Relaxed structures from a DFT study of the reaction Al(CH3)3(g) → Al(CH3)2* + CH3* (dissociative adsorption; Al(CH3)2 goes to the As atom and CH3 to the In atom) at a threefold atom at the trench's edge and the dimer atom that it bears (bare In and bare As) on clean InAs(001)-β2(2×4)

They can include metastable forms and reference structures, such as a clean host or a free molecule. Learned potentials proposed many of the starting structures, and made any amorphous part.

A slab (AlAs56C3H33In44), relaxed in r2SCAN+rVV10 with the first 56 atoms held:
137
Lattice="17.2042 0 0 0 17.2042 0 0 0 27.5" pbc="T T F"
H 0.987 0 6
H 3.314 0 6
H 7.615 0 6
H 9.589 0 6
H 11.916 0 6
H 16.217 0 6
H 3.314 4.301 6
H 5.288 4.301 6
H 7.615 4.301 6
H 11.916 4.301 6
H 13.89 4.301 6
H 16.217 4.301 6
H 0.987 8.602 6
H 3.314 8.602 6
H 7.615 8.602 6
H 9.589 8.602 6
H 11.916 8.602 6
H 16.217 8.602 6
H 3.314 12.903 6
H 5.288 12.903 6
H 7.615 12.903 6
H 11.916 12.903 6
H 13.89 12.903 6
H 16.217 12.903 6
As 2.15 0 6.994
As 6.452 0 6.994
As 10.753 0 6.994
As 15.054 0 6.994
As 2.15 4.301 6.994
As 6.452 4.301 6.994
As 10.753 4.301 6.994
As 15.054 4.301 6.994
As 2.15 8.602 6.994
As 6.452 8.602 6.994
As 10.753 8.602 6.994
As 15.054 8.602 6.994
As 2.15 12.903 6.994
As 6.452 12.903 6.994
As 10.753 12.903 6.994
As 15.054 12.903 6.994
In 2.15 2.15 8.514
In 6.452 2.15 8.514
In 10.753 2.15 8.514
In 15.054 2.15 8.514
In 2.15 6.452 8.514
In 6.452 6.452 8.514
In 10.753 6.452 8.514
In 15.054 6.452 8.514
In 2.15 10.753 8.514
In 6.452 10.753 8.514
In 10.753 10.753 8.514
In 15.054 10.753 8.514
In 2.15 15.054 8.514
In 6.452 15.054 8.514
In 10.753 15.054 8.514
In 15.054 15.054 8.514
As 12.895 2.102 9.969
As 4.323 2.172 10.023
As 8.621 2.244 10.019
As 0.049 2.254 9.964
As 8.622 6.343 10.024
As 4.325 6.424 10.028
As 12.896 10.71 9.967
As 4.323 10.788 10.022
As 0.049 10.858 9.963
As 8.621 10.851 10.022
As 4.327 15.029 10.031
As 8.621 14.952 10.027
As 12.968 6.441 10.14
As 17.192 6.413 10.129
As 12.968 15.046 10.139
As 17.193 15.019 10.128
In 8.695 -0.001 11.377
In 8.696 8.596 11.361
In 4.392 0.002 11.472
In 16.983 0.126 11.475
In 4.377 8.61 11.453
In 16.979 8.727 11.469
In 13.323 0.073 11.568
In 13.17 4.171 11.596
In 4.427 4.293 11.624
In 13.332 8.678 11.556
In 13.165 12.78 11.596
In 4.432 12.905 11.633
In 17.137 4.227 11.7
In 8.667 4.288 11.699
In 17.137 12.834 11.697
In 8.67 12.898 11.704
As 2.099 0.015 12.844
As 10.945 0.005 12.817
As 2.091 8.616 12.835
As 6.559 8.612 12.841
As 10.953 8.603 12.8
As 6.568 0.026 12.871
As 2.252 4.295 13.206
As 10.879 4.252 13.207
As 2.251 12.909 13.203
As 10.882 12.883 13.212
As 15.177 0.911 13.262
As 15.121 3.413 13.256
As 6.525 4.278 13.311
As 15.176 9.516 13.259
As 15.121 12.017 13.251
As 6.531 12.902 13.326
In 2.901 1.989 14.349
In 2.869 6.617 14.32
In 10.26 6.574 14.283
In 2.887 10.598 14.33
In 10.201 10.579 14.327
In 2.895 15.225 14.323
In 10.202 15.2 14.306
In 10.195 1.967 14.376
In 6.469 6.669 14.602
In 6.559 1.914 14.715
In 6.543 10.509 14.657
In 6.55 15.298 14.65
As 8.599 7.391 16.091
As 4.435 7.361 16.241
As 4.451 9.843 16.245
As 8.653 15.909 16.247
As 4.459 15.957 16.246
As 4.456 1.239 16.276
As 8.647 1.183 16.296
H 7.581 4.188 16.349
As 8.643 9.853 16.265
H 10.669 4.487 16.715
C 7.346 4.493 17.378
H 6.358 4.964 17.371
C 10.612 4.948 17.709
H 11.39 5.716 17.76
H 7.26 3.57 17.964
Al 8.8 5.643 18.101
H 10.896 4.165 18.422
C 8.467 6.703 19.716
H 7.49 7.193 19.692
H 9.218 7.484 19.869
H 8.482 6.071 20.611

A slab (AlAs56C3H33In44), relaxed in r2SCAN+rVV10 with the first 56 atoms held:
137
Lattice="17.2042 0 0 0 17.2042 0 0 0 27.5" pbc="T T F"
H 0.987 0 6
H 3.314 0 6
H 7.615 0 6
H 9.589 0 6
H 11.916 0 6
H 16.217 0 6
H 3.314 4.301 6
H 5.288 4.301 6
H 7.615 4.301 6
H 11.916 4.301 6
H 13.89 4.301 6
H 16.217 4.301 6
H 0.987 8.602 6
H 3.314 8.602 6
H 7.615 8.602 6
H 9.589 8.602 6
H 11.916 8.602 6
H 16.217 8.602 6
H 3.314 12.903 6
H 5.288 12.903 6
H 7.615 12.903 6
H 11.916 12.903 6
H 13.89 12.903 6
H 16.217 12.903 6
As 2.15 0 6.994
As 6.452 0 6.994
As 10.753 0 6.994
As 15.054 0 6.994
As 2.15 4.301 6.994
As 6.452 4.301 6.994
As 10.753 4.301 6.994
As 15.054 4.301 6.994
As 2.15 8.602 6.994
As 6.452 8.602 6.994
As 10.753 8.602 6.994
As 15.054 8.602 6.994
As 2.15 12.903 6.994
As 6.452 12.903 6.994
As 10.753 12.903 6.994
As 15.054 12.903 6.994
In 2.15 2.15 8.514
In 6.452 2.15 8.514
In 10.753 2.15 8.514
In 15.054 2.15 8.514
In 2.15 6.452 8.514
In 6.452 6.452 8.514
In 10.753 6.452 8.514
In 15.054 6.452 8.514
In 2.15 10.753 8.514
In 6.452 10.753 8.514
In 10.753 10.753 8.514
In 15.054 10.753 8.514
In 2.15 15.054 8.514
In 6.452 15.054 8.514
In 10.753 15.054 8.514
In 15.054 15.054 8.514
As 12.896 2.11 9.969
As 4.324 2.176 10.027
As 0.048 2.252 9.964
As 8.618 2.253 10.018
As 8.62 6.343 10.02
As 4.327 6.422 10.032
As 12.898 10.714 9.967
As 4.326 10.778 10.028
As 8.619 10.847 10.021
As 0.048 10.857 9.963
As 4.326 15.025 10.03
As 8.621 14.952 10.024
As 12.97 6.444 10.141
As 17.193 6.415 10.128
As 12.971 15.05 10.137
As 17.192 15.018 10.13
In 8.699 0.004 11.361
In 8.716 8.59 11.361
In 4.382 -0.001 11.466
In 16.975 0.125 11.475
In 4.393 8.601 11.466
In 16.977 8.727 11.469
In 13.324 0.077 11.562
In 13.138 4.174 11.609
In 4.427 4.295 11.633
In 13.328 8.683 11.559
In 13.17 12.785 11.593
In 4.433 12.9 11.632
In 17.128 4.228 11.695
In 8.684 4.298 11.7
In 17.136 12.832 11.699
In 8.677 12.897 11.698
As 2.093 0.008 12.842
As 10.945 0.009 12.805
As 2.095 8.618 12.832
As 10.953 8.624 12.788
As 6.567 -0.001 12.852
As 6.583 8.608 12.854
As 2.244 4.292 13.203
As 10.863 4.285 13.206
As 2.253 12.9 13.206
As 10.891 12.907 13.204
As 15.172 0.919 13.263
As 15.114 3.421 13.251
As 6.539 4.269 13.317
As 15.178 9.514 13.262
As 15.121 12.017 13.255
As 6.535 12.897 13.321
In 2.899 1.985 14.338
In 10.21 1.986 14.343
In 2.863 6.615 14.309
In 2.898 10.591 14.334
In 10.215 10.604 14.311
In 2.895 15.218 14.318
In 10.197 15.216 14.302
In 10.436 6.636 14.389
In 6.476 6.657 14.598
In 6.551 15.287 14.647
In 6.566 1.887 14.678
In 6.556 10.512 14.663
H 12.801 6.264 15.071
C 12.356 6.751 15.947
H 12.691 7.79 15.949
As 8.577 7.415 16.134
As 4.437 7.344 16.229
As 4.463 9.829 16.246
As 8.646 15.933 16.243
As 4.459 15.953 16.239
As 4.463 1.232 16.255
As 8.661 1.211 16.27
As 8.663 9.884 16.254
H 9.74 4.219 16.626
H 12.887 6.238 16.767
Al 10.731 6.518 17.287
C 10.288 4.614 17.488
H 11.182 3.992 17.606
H 9.654 4.439 18.362
H 11.314 8.78 18.365
C 11.146 7.764 18.731
H 12.052 7.459 19.266
H 10.337 7.816 19.463

A slab (AlAs56C3H33In44), relaxed in r2SCAN+rVV10 with the first 56 atoms held:
137
Lattice="17.2042 0 0 0 17.2042 0 0 0 27.5" pbc="T T F"
H 0.987 0 6
H 3.314 0 6
H 7.615 0 6
H 9.589 0 6
H 11.916 0 6
H 16.217 0 6
H 3.314 4.301 6
H 5.288 4.301 6
H 7.615 4.301 6
H 11.916 4.301 6
H 13.89 4.301 6
H 16.217 4.301 6
H 0.987 8.602 6
H 3.314 8.602 6
H 7.615 8.602 6
H 9.589 8.602 6
H 11.916 8.602 6
H 16.217 8.602 6
H 3.314 12.903 6
H 5.288 12.903 6
H 7.615 12.903 6
H 11.916 12.903 6
H 13.89 12.903 6
H 16.217 12.903 6
As 2.15 0 6.994
As 6.452 0 6.994
As 10.753 0 6.994
As 15.054 0 6.994
As 2.15 4.301 6.994
As 6.452 4.301 6.994
As 10.753 4.301 6.994
As 15.054 4.301 6.994
As 2.15 8.602 6.994
As 6.452 8.602 6.994
As 10.753 8.602 6.994
As 15.054 8.602 6.994
As 2.15 12.903 6.994
As 6.452 12.903 6.994
As 10.753 12.903 6.994
As 15.054 12.903 6.994
In 2.15 2.15 8.514
In 6.452 2.15 8.514
In 10.753 2.15 8.514
In 15.054 2.15 8.514
In 2.15 6.452 8.514
In 6.452 6.452 8.514
In 10.753 6.452 8.514
In 15.054 6.452 8.514
In 2.15 10.753 8.514
In 6.452 10.753 8.514
In 10.753 10.753 8.514
In 15.054 10.753 8.514
In 2.15 15.054 8.514
In 6.452 15.054 8.514
In 10.753 15.054 8.514
In 15.054 15.054 8.514
As 12.896 2.109 9.969
As 4.324 2.176 10.026
As 0.048 2.253 9.964
As 8.619 2.253 10.018
As 8.62 6.344 10.02
As 4.327 6.421 10.032
As 12.898 10.714 9.967
As 4.326 10.779 10.027
As 8.619 10.847 10.021
As 0.048 10.858 9.963
As 4.326 15.025 10.03
As 8.621 14.951 10.025
As 12.97 6.445 10.141
As 17.192 6.415 10.128
As 17.192 15.018 10.13
As 12.971 15.05 10.137
In 8.699 0.003 11.361
In 8.714 8.591 11.362
In 4.382 -0.001 11.466
In 16.975 0.126 11.475
In 4.393 8.602 11.465
In 16.976 8.728 11.468
In 13.325 0.077 11.562
In 13.139 4.174 11.607
In 4.428 4.295 11.632
In 13.327 8.683 11.559
In 13.169 12.785 11.594
In 4.433 12.9 11.633
In 17.127 4.228 11.696
In 8.684 4.299 11.698
In 17.135 12.832 11.699
In 8.676 12.896 11.699
As 2.093 0.008 12.842
As 10.946 0.007 12.806
As 2.094 8.618 12.83
As 10.951 8.623 12.787
As 6.568 -0.001 12.852
As 6.581 8.608 12.854
As 2.244 4.291 13.202
As 10.864 4.285 13.202
As 2.252 12.901 13.206
As 10.89 12.905 13.206
As 15.173 0.919 13.264
As 15.113 3.422 13.251
As 6.539 4.268 13.316
As 15.178 9.514 13.262
As 15.12 12.017 13.254
As 6.535 12.896 13.322
In 2.899 1.985 14.338
In 10.213 1.986 14.341
In 2.861 6.616 14.308
In 2.898 10.591 14.334
In 10.213 10.601 14.313
In 2.895 15.218 14.318
In 10.196 15.215 14.304
In 10.434 6.634 14.387
In 6.472 6.654 14.595
In 6.551 15.287 14.648
In 6.566 1.887 14.679
In 6.555 10.511 14.664
H 12.808 6.284 15.076
C 12.348 6.77 15.944
H 12.66 7.817 15.936
As 8.573 7.41 16.13
As 4.434 7.342 16.228
As 4.461 9.826 16.247
As 8.646 15.934 16.243
As 4.459 15.953 16.24
As 4.463 1.232 16.255
As 8.662 1.212 16.269
As 8.662 9.879 16.256
H 9.759 4.202 16.614
H 12.884 6.28 16.773
Al 10.723 6.512 17.285
C 10.298 4.605 17.479
H 11.199 3.993 17.6
H 9.664 4.42 18.35
H 11.276 8.77 18.388
C 11.131 7.745 18.741
H 12.046 7.451 19.265
H 10.326 7.771 19.48
